With PBE+D3(BJ), we obtain for BiVS4 (space group P-6m2) a density of states within about 0.2 eV of the Fermi level of 0.679 states/eV per atom, a spin polarisation near the Fermi level of -18.57 % and a largest spin moment on one atom of 0.802 μB.